crystal	space group	case	functional	remark	result
hafnium mononitride	Fm-3m, cubic	interstitial bromine (Br_i) diffusion, at rest Br takes a site of N and pushes that atom out	r2SCAN+rVV10 + harmonic transition-state theory on rescaled r2SCAN geometries and vibrations	not checked against measurements; the small cell strains the interstitial, raising its energy; the small cell strains the saddle, raising its energy; most of the impurity would be trapped at vacancies, so a measured diffusivity would be lower	log10 of the diffusivity in m²/s (100 °C) -45.2; log10 of the diffusivity in m²/s (400 °C) -28.3; log10 of the diffusivity in m²/s (800 °C) -20.4; activation energy of diffusion (Arrhenius slope at 400 °C) 2.81 eV; log10 of the diffusion prefactor D0 in m²/s (400 °C) -7.2
rhombohedral lanthanum aluminum oxide	R-3c, rhombohedral	calcium–hydrogen defect pair (Ca_La–H_i), in its lowest form at each charge	HSE06 hybrid DFT	rough, as the host's stress is far from linear; not checked against measurements	relaxation volume (charge +1, Fermi level at the valence band top) 2.0 Å³; relaxation volume (charge +1, Fermi level at the conduction band bottom) 0.6 Å³